Q: What does r2SCAN molecular dynamics give for a primary knock-on nitrogen atom in aluminium nitride (AlN) [P6_3mc, hexagonal] (wurtzite structure, bonded to 4 Al, 192-atom cell at 0 K, kicked along [0.45 -1 0.55 0.56], 32° from pointing at a bonded neighbour, on a line that passes 1.0 Å from the Al atom 1.6 Å ahead, one trajectory after a recoil of 22.6 eV)?
A: The kinetic energy of the primary knock-on atom at 2.55 fs is 19.98 eV, the kinetic energy of the primary knock-on atom at 3.84 fs is 16.51 eV, the kinetic energy of the primary knock-on atom at 5.17 fs is 12.51 eV, the kinetic energy of the primary knock-on atom at 8.28 fs is 9.45 eV, the kinetic energy of the primary knock-on atom at 12.12 fs is 6.97 eV and the kinetic energy of the primary knock-on atom at 17.6 fs is 3.77 eV.

Q: What does r2SCAN molecular dynamics give for a recoiling N atom in Si3N4 (β-Si3N4 structure, on a threefold axis, bonded to 3 Si, 182-atom cell at 0 K, kicked about 3° off [11-20], 22° from pointing at a bonded neighbour, on a line that passes 0.2 Å from the N atom 4.8 Å ahead, one trajectory after a recoil of 32.6 eV)?
A: The kinetic energy of the primary knock-on atom at 293.91 fs is 0.10 eV.

Task: estimate the r2SCAN molecular dynamics result for a primary knock-on magnesium atom in magnesia (MgO) [Fm-3m, cubic] (bonded to 6 O, 184-atom cell at 0 K, kicked along [-0.1 0.11 -1], 8° from pointing at a bonded neighbour, on a line that passes 0.3 Å from the O atom 2.1 Å ahead, one trajectory after a recoil of 97.2 eV).
Answer: kinetic energy of the primary knock-on atom at 3.25 fs 82.95 eV, kinetic energy of the primary knock-on atom at 4.5 fs 55.98 eV, kinetic energy of the primary knock-on atom at 6.9 fs 16.77 eV, kinetic energy of the primary knock-on atom at 10.3 fs 11.09 eV, kinetic energy of the primary knock-on atom at 15.1 fs 7.57 eV and kinetic energy of the primary knock-on atom at 22.96 fs 3.07 eV

Q: What does r2SCAN molecular dynamics give for a recoiling Si atom in Si [Fd-3m] (bonded to 4 Si, 144-atom cell at 0 K, kicked along [-0.49 -1 -0.87], 56° from pointing at a bonded neighbour, on a line that passes 1.4 Å from the Si atom 3.6 Å ahead, one trajectory after a recoil of 18.8 eV)?
A: The kinetic energy of the primary knock-on atom at 37.6 fs is 7.28 eV, the kinetic energy of the primary knock-on atom at 55.45 fs is 6.76 eV, the kinetic energy of the primary knock-on atom at 81.89 fs is 0.09 eV and the kinetic energy of the primary knock-on atom at 122.86 fs is 0.03 eV.